DFT results

An O atom (bonded to 2 Ga and 1 Zn; 3.43 Å from the defect) at an O vacancy holding one H (charge +1; as H on metal; the missing O was bonded to 2 Ga and 1 Zn; nearest metals Ga at 1.9 Å, Zn at 2.4 Å, Ga at 2.9 Å, Ga at 3.0 Å and In at 3.5 Å) in InGaZnO4 in the amorphous state was studied in r²SCAN (remark: not checked against measurements; a learned potential made the glass; without the cell's charged background, about 0.2 eV higher per unit of positive charge; with the core hole its sign may differ), where its initial-state O 1s binding-energy shift (relative to its element's mean in the defect-free film) equals 0.03 eV and its initial-state O 1s binding-energy shift (relative to the same atom without the defect) equals -0.01 eV.
The band of the Si-O stretch of OH bonded to Si (mixed with the motion of the slab's own bonds; the lower in wavenumber of 2 such; one mode per cell) at the reacting site after the step O-H* + HfCl4 → O-HfCl3* + HCl on hydroxylated α-cristobalite SiO2(101) (single silanols, 4.9 OH/nm²) (in-plane cell area of 1.6 nm²) was studied in PBEsol (remark: not checked against measurements; the product may have lower forms), where its infrared intensity (per cell, field normal to the surface) equals 73 km/mol.